Computed values

compound; system; method; remark; TS energy shift, covered minus clean surface, gas-referenced [eV]
CH3OH* dissociation to CH2OH* and H* on Rh(111) with 1.9 preadsorbed methylcyclopentadienyl groups per nm²; A = 1.57 nm²; r²SCAN+rVV10//rev-vdW-DF2; "the same calculation in rev-vdW-DF2 missed its lab check on clean surfaces' barriers; the slab's lower magnetic state isn't used; it binds differently on the clean surface; the clean surface's cell may differ in width"; 0.14
H elimination from adsorbed Ru(dmbd)(CO)3, Ru(dmbd)(CO)3* → Ru(CH3C(CH)C(CH2)CH3)(CO)3* + H*, on Ru(0001) at a CO precoverage of 3.8 nm⁻²; 1.59 nm² cell, dmbd: 2,3-dimethylbutadiene; RPBE//rev-vdW-DF2; the clean surface's value is doubtful; 0.68